HfTi3N4Br4 (space group Pm) by r2SCAN+D3(BJ) → volumetric mass density 5.793 g/cm^3, mean nearest-neighbor separation 2.258 angstrom, unit-cell parameter a 6.016 angstrom, unit-cell edge length b 3.479 angstrom, c-axis length 9.763 angstrom, angle between the a and c axes of the conventional cell 101.8 degrees
CdSnAsSb (space group R3m) by r2SCAN → volumetric mass density 5.608 g/cm^3, mean nearest-neighbor separation 2.663 angstrom, unit-cell parameter a 4.476 angstrom, c-axis length 21.90 angstrom, average distance from the Cd site to its 4 nearest neighbors 2.718 angstrom
HfTe2 (space group P-3m1) by PBEsol → volumetric mass density 8.362 g/cm^3, mean nearest-neighbor separation 2.860 angstrom, average bond length from Hf to its 6 closest atoms 2.860 angstrom
MoCo2B2 (space group I4/mmm) by r2SCAN → volumetric mass density 8.507 g/cm^3, mean nearest-neighbor separation 2.052 angstrom, unit-cell parameter a 3.298 angstrom, c-axis length 8.451 angstrom, average distance from the Mo site to its 16 nearest neighbors 2.594 angstrom
Hf2Ta2CN2 (space group Imm2) by r2SCAN → volumetric mass density 14.17 g/cm^3, mean nearest-neighbor separation 2.184 angstrom, unit-cell parameter a 4.423 angstrom, unit-cell edge length b 4.531 angstrom, c-axis length 8.878 angstrom, mean distance between the Ta site and its first-shell neighbors 2.216 angstrom
Li4Al4SiGe3 (space group P-43m) by PBEsol → volumetric mass density 3.025 g/cm^3, mean nearest-neighbor separation 2.563 angstrom, unit-cell parameter a 5.939 angstrom, average bond length from Ge to its 8 closest atoms 2.574 angstrom, average bond length from Si to its 8 closest atoms 2.565 angstrom
Zr4AuInN2 (space group P-6m2) by r2SCAN → volumetric mass density 8.601 g/cm^3, mean nearest-neighbor separation 2.463 angstrom, unit-cell parameter a 3.307 angstrom, c-axis length 14.36 angstrom, average distance from the In site to its 12 nearest neighbors 3.214 angstrom
MgZn3O4 (space group Pm) by r2SCAN → volumetric mass density 5.000 g/cm^3, mean nearest-neighbor separation 1.968 angstrom, unit-cell parameter a 5.182 angstrom, unit-cell edge length b 3.251 angstrom, c-axis length 5.608 angstrom, angle between the a and c axes of the conventional cell 90.00 degrees
Cd3In (space group Pm-3m) by r2SCAN → volumetric mass density 8.269 g/cm^3, mean nearest-neighbor separation 3.178 angstrom, unit-cell parameter a 4.494 angstrom, average distance from the Cd site to its 12 nearest neighbors 3.178 angstrom
Hf4CuGaC2 (space group P-6m2) by r2SCAN → volumetric mass density 11.47 g/cm^3, mean nearest-neighbor separation 2.414 angstrom, unit-cell parameter a 3.268 angstrom, c-axis length 13.64 angstrom, average distance from the Hf site to its 3 nearest neighbors 2.278 angstrom
Mn3W3Si2 (space group R32) by PBEsol → volumetric mass density 12.62 g/cm^3, mean nearest-neighbor separation 2.381 angstrom, unit-cell parameter a 6.619 angstrom, c-axis length 8.037 angstrom, average bond length from Mn to its 14 closest atoms 2.708 angstrom, average bond length from W to its 14 closest atoms 2.718 angstrom
PbWF6 (space group R-3) by PBEsol → volumetric mass density 5.883 g/cm^3, mean nearest-neighbor separation 2.021 angstrom, average distance from the W site to its 6 nearest neighbors 1.956 angstrom
Ni5PdB6 (space group Cm) by r2SCAN → volumetric mass density 7.041 g/cm^3, mean nearest-neighbor separation 1.907 angstrom, unit-cell parameter a 4.836 angstrom, unit-cell edge length b 8.383 angstrom, c-axis length 5.640 angstrom, angle between the a and c axes of the conventional cell 106.5 degrees
WZrO4 (space group Imm2) by PBEsol → volumetric mass density 4.729 g/cm^3, mean nearest-neighbor separation 1.923 angstrom, unit-cell parameter a 3.966 angstrom, unit-cell edge length b 6.416 angstrom, c-axis length 9.358 angstrom, average distance from the Zr site to its 5 nearest neighbors 2.042 angstrom
CsAgAlF6 (space group C2) by r2SCAN → volumetric mass density 3.804 g/cm^3, mean nearest-neighbor separation 1.974 angstrom, unit-cell parameter a 5.651 angstrom, unit-cell edge length b 9.327 angstrom, c-axis length 6.324 angstrom, angle between the a and c axes of the conventional cell 91.19 degrees
YZnCuSi2 (space group I-4m2) by r2SCAN → volumetric mass density 5.593 g/cm^3, mean nearest-neighbor separation 2.513 angstrom, unit-cell parameter a 4.013 angstrom, c-axis length 10.10 angstrom, average distance from the Zn site to its 4 nearest neighbors 2.427 angstrom
Zr4BN3 (space group Pm-3m) by r2SCAN → volumetric mass density 6.867 g/cm^3, mean nearest-neighbor separation 2.329 angstrom, unit-cell parameter a 4.657 angstrom, average distance from the Zr site to its 6 nearest neighbors 2.329 angstrom
CaCuGaAl2 (space group I4mm) by r2SCAN → volumetric mass density 4.092 g/cm^3, mean nearest-neighbor separation 2.583 angstrom, unit-cell parameter a 4.099 angstrom, c-axis length 10.98 angstrom, average distance from the Cu site to its 5 nearest neighbors 2.468 angstrom
OsCu5 (space group Cmmm) by r2SCAN → volumetric mass density 11.75 g/cm^3, mean nearest-neighbor separation 2.523 angstrom, unit-cell parameter a 3.706 angstrom, unit-cell edge length b 10.63 angstrom, c-axis length 3.646 angstrom, average distance from the Cu site to its 12 nearest neighbors 2.566 angstrom
Ru (space group Pm-3n) by r2SCAN → volumetric mass density 12.06 g/cm^3, mean nearest-neighbor separation 2.476 angstrom, unit-cell parameter a 4.810 angstrom, mean distance between the Ru site and its first-shell neighbors 2.771 angstrom; vs observed: Ru (hcp, P63/mmc): density 12.1 g/cm³
Ba3Mg5Ge4 (space group P-43m) by r2SCAN → volumetric mass density 3.800 g/cm^3, mean nearest-neighbor separation 3.003 angstrom, unit-cell parameter a 7.114 angstrom, average bond length from Mg to its 4 closest atoms 3.037 angstrom, average bond length from Ba to its 4 closest atoms 3.171 angstrom
CaAg3Ga (space group I4mm) by r2SCAN → volumetric mass density 6.861 g/cm^3, mean nearest-neighbor separation 2.705 angstrom, unit-cell parameter a 4.197 angstrom, c-axis length 11.91 angstrom, average distance from the Ca site to its 18 nearest neighbors 3.519 angstrom
Nb5W2 (space group R-3m) by r2SCAN → volumetric mass density 11.41 g/cm^3, mean nearest-neighbor separation 2.768 angstrom, unit-cell parameter a 4.614 angstrom, c-axis length 19.71 angstrom, average distance from the W site to its 8 nearest neighbors 2.801 angstrom
MgZnCdGe3As6 (space group P1) by r2SCAN → volumetric mass density 4.981 g/cm^3, mean nearest-neighbor separation 2.474 angstrom, unit-cell parameter a 5.699 angstrom, unit-cell edge length b 7.186 angstrom, c-axis length 8.242 angstrom, average bond length from Zn to its 4 closest atoms 2.454 angstrom